Calculated properties

Compound, Case, Theory, Remark, Thermodynamic charge transition level ε(+4/+2) above the valence-band maximum of bixbyite In2O3 [eV]
O vacancy decorated with 2 H atoms close to the a-Al2O3/bixbyite-In2O3(001) interface, depth into In2O3 (bixbyite) from interface 1: 2.4 Å, HSE06, one site in one model; the passivant doesn't stay bonded at the defect; a nearby site is lower; a lower state of another sort isn't counted; its depth differs with its charge; this method missed its lab check, 2.08